{"compound": "Sb3Te4", "space_group": "R-3m", "method": "LDA", "remark": "doubtful", "near-Fermi-level density of states (DOS, window half-width ≈ 0.2 eV) [states/eV per atom]": 0.480}
{"compound": "CdSe", "space_group": "Fm3̄m, no. 225", "system": "under +3.6% shear between [110] and [001]", "method": "r2SCAN", "remark": "doubtful: the average over energy may be far from the value at the Fermi level itself, and can even change the other way", "near-Fermi-level density of states (DOS, window half-width ≈ 0.2 eV) [states/eV per atom]": 0.149}